- wurtzite ZnO, S_O, trigonal C_3v center, charge q = 0: DFT (r2SCAN) average distance between the defect S atom and 4 neighboring Zn atoms 2.242 Å, net integrated spin magnetization 0 Bohr magnetons